Calculations on Ti(N(CH3)2)4 + 2 SiH3N(CH3)2 → TiSi2 + 4 HN(CH3)2 + 2 CH3NCH2 + 2 H2, with TiSi2 as the solid and all other species gaseous with RPBE//rev-vdW-DF2 (remark: this method missed its lab check, putting depositions too far uphill) yield a ΔE_rxn (electronic) of 1.85 eV, a ΔG_rxn (200 °C, each gas at 1 bar) of -1.37 eV, a ΔG_rxn (300 °C, each gas at 1 bar) of -2.02 eV and a ΔG_rxn (400 °C, each gas at 1 bar) of -2.66 eV.
Calculations on the reaction Co(acac)3(g) + 2 SiH4(g) → CoSi2(s) + 3 CH3CCH(g) + 6 CO(g) + 17/2 H2(g) (acac: acetylacetonate) with RPBE//rev-vdW-DF2 (remark: this method missed its lab check, putting depositions too far uphill) yield a ΔE_rxn (electronic) of 10.81 eV, a ΔG_rxn (200 °C, each gas at 1 bar) of -1.05 eV, a ΔG_rxn (300 °C, each gas at 1 bar) of -3.15 eV and a ΔG_rxn (400 °C, each gas at 1 bar) of -5.26 eV.
Calculations on the reaction Ru(cymene)(chd)(g) + O2(g) → Ru(s) + cyclo[C(C(CH2)(CH3))CHCHC(CH3)CHCH](g) + C6H6(g) + 2 H2O(g) (chd: 1,3-cyclohexadiene, cymene: p-cymene) with RPBE//rev-vdW-DF2 (remark: this method missed its lab check, putting depositions too far uphill) yield a ΔE_rxn (electronic) of -4.81 eV, a ΔG_rxn (200 °C, each gas at 1 bar) of -6.53 eV, a ΔG_rxn (300 °C, each gas at 1 bar) of -6.88 eV and a ΔG_rxn (400 °C, each gas at 1 bar) of -7.22 eV.
Calculations on the reaction Rh(MeCp)(chd)(g) + 33/4 CH3OH(g) → Rh(s) + 33/4 CO(g) + 12 CH4(g) (chd: 1,3-cyclohexadiene) with RPBE//rev-vdW-DF2 (remark: this method missed its lab check, putting depositions too far uphill) yield a ΔE_rxn (electronic) of -2.79 eV, a ΔG_rxn (200 °C, each gas at 1 bar) of -11.35 eV, a ΔG_rxn (300 °C, each gas at 1 bar) of -12.88 eV and a ΔG_rxn (400 °C, each gas at 1 bar) of -14.39 eV.
Calculations on the reaction Ni(dmap)2(g) + 5/3 Al(CH3)3(g) → NiAl(s) + 2/3 AlH2(dmap)(g) + 4/3 CH3N(CH3)CH2C(CH3)O(g) + 5 CH3(g) (dmap: 1-dimethylamino-2-propoxide) with r2SCAN+rVV10//rev-vdW-DF2 (remark: this method missed its lab check, putting depositions too far uphill) yield a ΔE_rxn (electronic) of 6.94 eV, a ΔG_rxn (200 °C, each gas at 1 bar) of 3.05 eV, a ΔG_rxn (300 °C, each gas at 1 bar) of 2.37 eV and a ΔG_rxn (400 °C, each gas at 1 bar) of 1.70 eV.
With RPBE//rev-vdW-DF2, we obtain for the reaction W((CH3)3CN)2(N(CH3)2)2(g) + CH3CH(CH3)OH(g) → W(s) + 2 CH3C(CH3)NH(g) + CH3C(CH3)O(g) + 2 CH3NCH2(g) + 2 CH4(g) (remark: this method missed its lab check, putting depositions too far uphill) a ΔE_rxn (electronic) of 1.58 eV, a ΔG_rxn (200 °C, each gas at 1 bar) of -2.75 eV, a ΔG_rxn (300 °C, each gas at 1 bar) of -3.55 eV and a ΔG_rxn (400 °C, each gas at 1 bar) of -4.35 eV.
With optB88-vdW//rev-vdW-DF2, we obtain for the reaction Ni(iPr-dad)2(g) + 12 NH3(g) → Ni(s) + 16 HCN(g) + 26 H2(g) (iPr-dad: 1,4-diisopropyl-1,4-diazabutadiene) (remark: this method missed its lab check, putting depositions too far uphill) a ΔE_rxn (electronic) of 34.14 eV, a ΔG_rxn (200 °C, each gas at 1 bar) of 8.80 eV, a ΔG_rxn (300 °C, each gas at 1 bar) of 4.83 eV and a ΔG_rxn (400 °C, each gas at 1 bar) of 0.79 eV.
With RPBE//rev-vdW-DF2, we obtain for the reaction TiCpCl3(g) + 1/2 H2(g) + NH3(g) → TiN(s) + CpH(g) + 3 HCl(g) (remark: this method missed its lab check, putting depositions too far uphill) a ΔE_rxn (electronic) of 2.17 eV, a ΔG_rxn (200 °C, each gas at 1 bar) of 1.01 eV, a ΔG_rxn (300 °C, each gas at 1 bar) of 0.83 eV and a ΔG_rxn (400 °C, each gas at 1 bar) of 0.64 eV.
Calculations on the reaction Cu(hfac)2(g) + 4 O2(g) + 2 NH3(g) → Cu(s) + Hhfac(g) + 5 CO2(g) + N2(g) + 6 HF(g) (Hhfac: hexafluoroacetylacetone (enol), hfac: hexafluoroacetylacetonate) with rev-vdW-DF2 (remark: this method missed its lab check, putting depositions too far uphill) yield a ΔE_rxn (electronic) of -18.60 eV, a ΔG_rxn (200 °C, each gas at 1 bar) of -23.03 eV, a ΔG_rxn (300 °C, each gas at 1 bar) of -23.89 eV and a ΔG_rxn (400 °C, each gas at 1 bar) of -24.76 eV.
With r2SCAN+rVV10//rev-vdW-DF2, we obtain for the reaction 19 Mo2N(s) + MoH2Cp2(g) → 10 Mo2C(s) + 19 MoN(s) + 6 H2(g) (remark: this method missed its lab check, putting depositions too far uphill) a ΔE_rxn (electronic) of -7.17 eV, a ΔG_rxn (200 °C, each gas at 1 bar) of -10.00 eV, a ΔG_rxn (300 °C, each gas at 1 bar) of -10.34 eV and a ΔG_rxn (400 °C, each gas at 1 bar) of -10.66 eV.
With RPBE//rev-vdW-DF2, we obtain for the reaction Cu(hfac)(cod)(g) + 3 Al(CH3)3(g) → CuAl2(s) + Al(hfac)(CH3)2(g) + cod(g) + 7/8 CH3CCH(g) + 35/8 CH4(g) (cod: 1,5-cyclooctadiene, hfac: hexafluoroacetylacetonate) (remark: this method missed its lab check, putting depositions too far uphill) a ΔE_rxn (electronic) of -2.98 eV, a ΔG_rxn (200 °C, each gas at 1 bar) of -4.33 eV, a ΔG_rxn (300 °C, each gas at 1 bar) of -4.61 eV and a ΔG_rxn (400 °C, each gas at 1 bar) of -4.88 eV.
With optB88-vdW//rev-vdW-DF2, we obtain for the reaction Co(tmeda)Cl2(g) + CH3CH(CH3)OH(g) → Co(s) + tmeda(g) + CH3C(CH3)O(g) + 2 HCl(g) (tmeda: tetramethylethylenediamine) (remark: this method missed its lab check, putting depositions too far uphill) a ΔE_rxn (electronic) of 1.58 eV, a ΔG_rxn (200 °C, each gas at 1 bar) of -0.15 eV, a ΔG_rxn (300 °C, each gas at 1 bar) of -0.44 eV and a ΔG_rxn (400 °C, each gas at 1 bar) of -0.73 eV.
Calculations on the reaction Co(tmeda)Cl2(g) + 5/3 AlI3(g) → CoAl(s) + 2/3 AlCl3(g) + 1/2 C2H4(g) + 2 HCN(g) + 5/2 I2(g) + 3 CH4(g) (tmeda: tetramethylethylenediamine) with RPBE//rev-vdW-DF2 (remark: this method missed its lab check, putting depositions too far uphill) yield a ΔE_rxn (electronic) of 2.55 eV, a ΔG_rxn (200 °C, each gas at 1 bar) of -2.14 eV, a ΔG_rxn (300 °C, each gas at 1 bar) of -3.00 eV and a ΔG_rxn (400 °C, each gas at 1 bar) of -3.85 eV.
Calculations on the reaction 2 Ni(dmap)2(g) + SiHCl3(g) + H2(g) → Ni2Si(s) + 2 Hdmap(g) + 2 CH3N(CH3)CH2C(CH3)O(g) + 3 HCl(g) (Hdmap: 1-dimethylamino-2-propanol, dmap: 1-dimethylamino-2-propoxide) with r2SCAN+rVV10//rev-vdW-DF2 (remark: this method missed its lab check, putting depositions too far uphill) yield a ΔE_rxn (electronic) of 1.48 eV, a ΔG_rxn (200 °C, each gas at 1 bar) of -1.73 eV, a ΔG_rxn (300 °C, each gas at 1 bar) of -2.36 eV and a ΔG_rxn (400 °C, each gas at 1 bar) of -2.98 eV.
Calculations on the reaction Pt(CH3)3Cp(g) + 8 N2H4(g) → Pt(s) + 8 HCN(g) + 7 H2(g) + 8 NH3(g) with optB88-vdW//rev-vdW-DF2 (remark: this method missed its lab check, putting depositions too far uphill) yield a ΔE_rxn (electronic) of 0.41 eV, a ΔG_rxn (200 °C, each gas at 1 bar) of -11.24 eV, a ΔG_rxn (300 °C, each gas at 1 bar) of -13.19 eV and a ΔG_rxn (400 °C, each gas at 1 bar) of -15.16 eV.
Calculations on the reaction Ni(EtCp)2(g) + 11/2 [AlH(CH3)2]2(g) → NiAl3(s) + 2 Al(EtCp)(CH3)2(g) + 6 Al(CH3)3(g) + 11/2 H2(g) with RPBE//rev-vdW-DF2 (remark: this method missed its lab check, putting depositions too far uphill) yield a ΔE_rxn (electronic) of 0.23 eV, a ΔG_rxn (200 °C, each gas at 1 bar) of -4.77 eV, a ΔG_rxn (300 °C, each gas at 1 bar) of -5.73 eV and a ΔG_rxn (400 °C, each gas at 1 bar) of -6.69 eV.
With optB88-vdW//rev-vdW-DF2, we obtain for the reaction ZrCp2Cl2(g) + 2 SiH3CH3(g) → ZrSi2(s) + 2 CpH(g) + 2 CH4(g) + 2 HCl(g) (remark: this method missed its lab check, putting depositions too far uphill) a ΔE_rxn (electronic) of 3.03 eV, a ΔG_rxn (200 °C, each gas at 1 bar) of 1.30 eV, a ΔG_rxn (300 °C, each gas at 1 bar) of 0.93 eV and a ΔG_rxn (400 °C, each gas at 1 bar) of 0.56 eV.
With optB88-vdW//rev-vdW-DF2, we obtain for the reaction 11/8 Mo5Si3(s) + MoO2Cl2(g) → 21/8 Mo3Si(s) + SiO2(s) + 1/2 SiCl4(g) (remark: this method missed its lab check, putting depositions too far uphill) a ΔE_rxn (electronic) of -4.11 eV, a ΔG_rxn (200 °C, each gas at 1 bar) of -3.34 eV, a ΔG_rxn (300 °C, each gas at 1 bar) of -3.20 eV and a ΔG_rxn (400 °C, each gas at 1 bar) of -3.05 eV.
With RPBE//rev-vdW-DF2, we obtain for Mo(C6H6)2(g) + Si2H6(g) → MoSi2(s) + 2 C6H6(g) + 3 H2(g) (remark: this method missed its lab check, putting depositions too far uphill) a ΔE_rxn (electronic) of -3.35 eV, a ΔG_rxn (200 °C, each gas at 1 bar) of -5.06 eV, a ΔG_rxn (300 °C, each gas at 1 bar) of -5.40 eV and a ΔG_rxn (400 °C, each gas at 1 bar) of -5.73 eV.